First-principles data

Compound  Space group  Case  lab value  Functional  Result
orthorhombic B$_{4}$As$_{3}$P(110) surface  Pmn2$_{1}$  -  -  r2SCAN+rVV10  surface energy 1.55 J/m²
NiSiO3  P21/c  -  -  r2SCAN meta-GGA  formation energy -2.26 eV per atom
orthorhombic perovskite CaVO$_{3}$(100) surface  -  -  -  r2SCAN meta-GGA  work function 4.09 eV
GeSb4Te4  P-3m1  -  GeSb4Te4 (trigonal): density 6.507 g/cm³ (calculated from X-ray cell)  r2SCAN+rVV10  density 6.40 g/cm³; energy above competing phases 23 meV/atom; cohesive energy 2.88 eV/atom; states at Fermi level 0.03 per eV per atom
triclinic TcTe$_{7}$S$_{4}$O$_{27}$F  P1  compare: mixture  -  DFT-LDA  calculated band gap in LDA 0.92 eV
tetragonal Y$_{2}$CoIn  P4/mmm  -  -  r2SCAN meta-GGA  mean surface energy of the equilibrium shape 1.26 J/m²; share of the equilibrium shape on its main form of face 40 %; flatness of the equilibrium shape 1.08; elongation of the equilibrium shape 1; sphericity of the equilibrium shape 0.96; formation energy of a 5 nm particle -0.170 eV per atom
monoclinic NaYMgMoO$_{6}$  Pc  -  -  r2SCAN meta-GGA  density 4.82 g/cm³; cohesive energy 5.72 eV/atom
cubic La$_{4}$SiTe$_{3}$  Pm-3m  -  -  r2SCAN+rVV10  formation energy -1.60 eV per atom
monoclinic ordered Cs$_{2}$Mg$_{0.75}$Cd$_{2.25}$TeS$_{3}$  Pc  Na substitutional on Cd  -  r2SCAN+rVV10, against HSE06's band edges  dopant acceptor level above the valence-band top 0.96 eV; defect's deepest level, from the nearer band edge 0.96 eV
monoclinic V$_{32}$N$_{3}$  P2/m  -  V16N1.5 (alloy, tetragonal, P42/mnm): density 6 g/cm³ (X-ray density, X-ray diffraction)  r2SCAN meta-GGA  density 6.30 g/cm³; energy above competing phases 6 meV/atom; cohesive energy 4.97 eV/atom; states at Fermi level 1.09 per eV per atom
trigonal YZrRe$_{2}$Os$_{2}$(0001) surface  P3m1  -  -  r2SCAN meta-GGA  surface energy 2.25 J/m²
Co7Ge2Si16  R-3m  -  -  r2SCAN meta-GGA  formation energy -0.30 eV per atom
monoclinic KCr$_{20}$S$_{32}$  P2/m  -  -  r2SCAN meta-GGA  bulk modulus 53 GPa
tetragonal CaEu$_{2}$Zn  P4/mmm  -  -  r2SCAN meta-GGA  net magnetic moment 0.00 μB per atom
LiTa4Os5  C2/m  (530) surface  -  r2SCAN meta-GGA  surface energy 3.10 J/m²
orthorhombic CaFe$_{4}$(AsO$_{4}$)$_{2}$(SO$_{4}$)$_{4}$  Fddd  -  -  r2SCAN+rVV10  net magnetic moment 0.00 μB per atom
NiCu2In6  P-3m1  -  -  r2SCAN meta-GGA  volume 20.3 Å³ per atom
Hf3Zn3N  Fd-3m  -  -  r2SCAN+rVV10  net magnetic moment 0.00 μB per atom
orthorhombic Sc$_{5}$CoGa$_{2}$  Pbam  -  -  r2SCAN meta-GGA  formation energy -0.45 eV per atom
tetragonal Zn$_{15}$PbSn$_{8}$Si$_{8}$P$_{32}$  P-4  -  -  r2SCANh  volume 21.0 Å³ per atom
tetragonal ordered In$_{0.5}$Al$_{0.5}$P  P-4m2  -  -  HSE06 hybrid DFT  volume 22.9 Å³ per atom
orthorhombic Li$_{2}$WReN$_{4}$  Pmma  -  -  r2SCAN meta-GGA  net magnetic moment 0.00 μB per atom
La6PtGa2  P-62m  (21-30) surface  -  r2SCAN meta-GGA  surface energy 0.87 J/m²
tetragonal Sc$_{2}$Hf$_{2}$ZrSi$_{3}$  P4/mbm  -  -  r2SCAN meta-GGA  density 6.78 g/cm³; energy above competing phases 110 meV/atom; cohesive energy 5.80 eV/atom; states at Fermi level 0.63 per eV per atom